Simulation summary

Crystal & Space group & System & Theory & Result \\
\hline
InAl$_{3}$P$_{4}$ & P3m1 & strained +4.5% in shear between [0001] and [1-100] & DFT-PBEsol & lowest zone-centre optic mode frequency (negative when imaginary) 55.33 cm⁻¹; one-third of the trace of the high-frequency dielectric tensor 8.912; static refractive index n(0) averaged over directions 2.985 \\
Zn$_{2}$SnSiAs$_{4}$ & I-42m & -0.8% (001) biaxial strain & DFT-PBEsol & mean atomic volume 22.8 Å³ per atom \\